Task: estimate the r2SCAN result for kesterite-type Ag2ZnGeSe4 (evaluated at temperature T = 300 K).
Answer: lattice thermal conductivity along the a axis within a single 100 nm grain 0.54 W/(m K), b-axis lattice thermal conductivity of a single 100 nm grain 0.54 W/(m K) and intragranular κ_lat along the c axis (grain size 100 nm) 0.46 W/(m K)

Task: estimate the r2SCAN result for Mn2WSe4 (P1, triclinic) (evaluated at temperature T = 600 K).
Answer: lattice thermal conductivity along the a axis within a single 100 nm grain 1.2 W/(m K), b-axis lattice thermal conductivity of a single 100 nm grain 1.1 W/(m K) and intragranular κ_lat along the c axis (grain size 100 nm) 0.97 W/(m K)

Q: What does r2SCAN give for Sr2ScGaO5 (Ima2) (at 600 K)?
A: The lattice thermal conductivity along the a axis within a single 100 nm grain is 1.7 W/(m K), the b-axis lattice thermal conductivity of a single 100 nm grain is 1.7 W/(m K) and the intragranular κ_lat along the c axis (grain size 100 nm) is 1.7 W/(m K).

Q: What does r2SCAN give for SrCaTi2N4 (P4mm) (at 300 K)?
A: The lattice thermal conductivity along the a axis within a single 100 nm grain is 4.8 W/(m K), the b-axis lattice thermal conductivity of a single 100 nm grain is 4.8 W/(m K) and the intragranular κ_lat along the c axis (grain size 100 nm) is 2.7 W/(m K).

Task: estimate the r2SCAN+U result for Ba2CaCr2O6 (I4/mmm, tetragonal) (evaluated at temperature T = 300 K).
Answer: lattice thermal conductivity along the a axis within a single 100 nm grain 5.5 W/(m K), b-axis lattice thermal conductivity of a single 100 nm grain 5.5 W/(m K) and intragranular κ_lat along the c axis (grain size 100 nm) 1.9 W/(m K)

Task: estimate the r2SCAN result for CuZrTiO5 (P212121, orthorhombic) (evaluated at temperature T = 300 K).
Answer: lattice thermal conductivity along the a axis within a single 100 nm grain 3.1 W/(m K), b-axis lattice thermal conductivity of a single 100 nm grain 2.9 W/(m K) and intragranular κ_lat along the c axis (grain size 100 nm) 2.1 W/(m K)

Q: What does r2SCAN+rVV10 give for NiGa2Te4 (P1) (at 600 K)?
A: The lattice thermal conductivity along the a axis within a single 100 nm grain is 0.93 W/(m K), the b-axis lattice thermal conductivity of a single 100 nm grain is 0.96 W/(m K) and the intragranular κ_lat along the c axis (grain size 100 nm) is 1.1 W/(m K).

Task: estimate the r2SCAN result for olivine-type Mn2SiS4 (evaluated at temperature T = 300 K).
Answer: lattice thermal conductivity along the a axis within a single 100 nm grain 1.2 W/(m K), b-axis lattice thermal conductivity of a single 100 nm grain 1.7 W/(m K) and intragranular κ_lat along the c axis (grain size 100 nm) 2.1 W/(m K)